Simulation summary

Within r²SCAN+rVV10, Ba₆F₃NP₂ (C2/m, #12) is found to have a ΔE(VB1–VB2) of 0.21 eV.